We ran PBEsol on Ni<sub>6</sub>PtFe (space group P4/mmm) (biaxial ε<sub>∥</sub> = -1.5%, (001) plane) and found that its near-Fermi-level density of states (DOS, window half-width ≈ 0.2 eV) is 1.247 states/eV per atom, its spin polarization near the Fermi level is -62.17 %, its maximum atom-resolved spin moment is 2.782 Bohr magnetons, its total energy per atom referenced to zero strain is 4.963 meV per atom and its mean in-plane stress σ<sub>∥</sub> (positive = tensile) is -4.773 GPa.